First-principles data

Antimony substituting for tin (Sb_{Sn}) in rutile O2Sn in P4_2/mnm was studied in r2SCAN with HSE06 band edges + a hydrogenic model with r2SCAN's band mass (remark: the host's gap may be too narrow; this method missed its lab check), where its (+/0) CTL above the VBM equals 2.83 eV and its (+/0) CTL below the CBM equals 0.02 eV. Experimentally, O2Sn (P42/mnm) has a defect level below the conduction band of 35 meV, or 0.035 eV (for Sb, donor). Within DD-r2SCAN, Mn on Ge's site in diamond-cubic Ge in Fd-3m (net spin 4 μB at charge -1 and 5 μB at charge -2) is found to have a (−/2−) CTL above the VBM of 0.41 eV and a (−/2−) CTL below the CBM of 0.29 eV. In experiments on Ge (Fd-3m), the defect level above the valence band is 0.16 eV (for Mn, double acceptor, first ionization) and the defect level below the conduction band is 0.37 eV (for Mn, double acceptor, second level (-/2-)). substitutional chlorine on the sulfur sublattice of an unsupported 2H-WS2 monolayer at 4% tensile biaxial strain was studied in r2SCAN+rVV10 (remark: a shallow level, mostly set by the cell's size; depends on the cell's size; such values missed their lab check), where its (+/0) CTL above the VBM equals 0.58 eV, its (+/0) CTL below the CBM equals 0.44 eV and its (+1/0) charge transition level relative to the vacuum level equals -5.11 eV. A cobalt interstitial (Co_{i}) in cubic diamond (C) was studied in DD-RSH-CAM (remark: a lower state may be missing; less sure for a partly filled d or f shell; this method missed its lab check), where its (+/0) CTL above the VBM equals 2.65 eV, its (+/0) CTL below the CBM equals 2.91 eV, its (0/−) CTL above the VBM equals 3.52 eV and its (0/−) CTL below the CBM equals 2.04 eV. The complex formed by a carbon vacancy defect and a carbon vacancy defect (Vac_{C}–Vac_{C}) in 4H-CSi in P6_3mc (at the h site of C and the k site of C, spin moment 1 μB in charge state +3 and 0 μB in charge state +2) was studied in r2SCAN (remark: the pair isn't bound at some charges; this method missed its lab check), where its (3+/2+) CTL above the VBM equals 0.13 eV and its (3+/2+) CTL below the CBM equals 2.47 eV. Bismuth substituting for zirconium (Bi_{Zr}) in zircon-type O4SiZr was studied in HSE06 (remark: spin-orbit coupling matters here, and is left out; a charge may not be stable; the host's gap may be too narrow; this method missed its lab check), where its (+/0) CTL above the VBM equals 1.78 eV, its (+/0) CTL below the CBM equals 4.67 eV, its (0/−) CTL above the VBM equals 1.92 eV and its (0/−) CTL below the CBM equals 4.53 eV. A phosphorus interstitial (P_{i}) in h-BN in P6_3/mmc was studied in HSE06 (remark: a lower state may be missing; the host's gap may be too narrow; this method missed its lab check), where its (3+/2+) CTL above the VBM equals 0.42 eV, its (3+/2+) CTL below the CBM equals 5.10 eV, its (2+/+) CTL above the VBM equals 0.74 eV, its (2+/+) CTL below the CBM equals 4.78 eV, its (+/0) CTL above the VBM equals 1.85 eV and its (+/0) CTL below the CBM equals 3.67 eV. Within r2SCAN, Mo on Al's site in wurtzite AlN in P63mc (in its lowest form at each charge) (remark: the spin is unsure; not checked against measurements) is found to have a (0/−) CTL above the VBM of 3.78 eV, a pressure coefficient of ε(0/-1) − EV of 23 meV/GPa and a d(EC − ET)/dp, 0/-1 level of 19 meV/GPa. Within G₀W₀@r2SCAN + r2SCAN relaxation energies, a boron interstitial (B_{i}) in YAG (Al5O12Y3) in Ia-3d (remark: a lower state may be missing; the host's gap may be too narrow; not converged with the cell's size; not checked against measurements) is found to have a (+/0) CTL above the VBM of 6.19 eV and a (0/−) CTL above the VBM of 6.16 eV. Within r2SCAN+rVV10 with spin–orbit coupling, Cu on Hf's site in free-standing monolayer 1T-HfS2 (remark: an unsure charge correction; such values missed their lab check) is found to have a (2+/+) CTL above the VBM of -0.57 eV, a (2+/+) CTL below the CBM of 2.13 eV and a (+2/+1) charge transition level relative to the vacuum level of -7.21 eV. A tantalum interstitial (Ta_{i}) in Si-I (most stable configuration of each charge state) was studied in r2SCAN (remark: the spin is unsure), where its (+/0) CTL above the VBM equals 0.35 eV, its pressure coefficient of ε(+1/0) − EV equals -15 meV/GPa and its d(EC − ET)/dp, +1/0 level equals -2 meV/GPa. Experimentally, Si (Fd-3m) has a defect level below the conduction band of 0.58 eV (for Ta, donor, interstitial). A zinc-on-indium antisite defect (Zn_{In}) in monoclinic GaInO4Zn in P2/m (cation-ordered structure, In site coordinated by 6 O, average distance 2.19 Å, total magnetic moment 2 μB for q = +1 and 1 μB for q = 0) was studied in DD-r2SCAN, where its (+/0) CTL above the VBM equals 0.68 eV and its (+/0) CTL below the CBM equals 3.40 eV.